Calculated properties

formula; symmetry; case; theory; result
PbYPTe; P4/mmm; -; vdW-DF-cx; lowest Γ-point phonon frequency excluding acoustic modes (imaginary reported as negative) -52.12 cm-1
VNbN2; Pmm2; -; GGA-PBEsol; lowest Γ-point phonon frequency excluding acoustic modes (imaginary reported as negative) 263.8 cm-1
Al4CuRh; P4/mmm; at 12 GPa; GGA-PBEsol; "cell length a 4.086 Å; unit-cell parameter c 5.371 Å; calculated density 5.080 g/cc; avg. NN distance r_NN 2.441 Å; shortest Al–neighbor distance in the first coordination shell 2.439 Å; longest Al bond length in the first coordination shell 2.890 Å"
Mg3SeTe2; Imm2; -; GGA-PBEsol; mean atomic volume 31 Å^3/atom
ordered WS1.5Te0.5; P3m1; -; PBE+D3(BJ); calculated E_gap 0.5 eV
Sn2CO2; -; ultrathin sheet, +1.5% biaxial strain in its plane; MACE-MPA-0+D3(BJ) (machine-learned potential); "ΔE vs. the undeformed cell 3.045 meV per atom; average in-plane stress σ_2D (+ tensile, − compressive) 1.351 N/m"
CSi3O8; P3m1; -; GGA-PBEsol; calculated E_gap 5.1 eV
Bi2ZrHfICl; -; ultrathin sheet; r²SCAN; workfunction 4.4 eV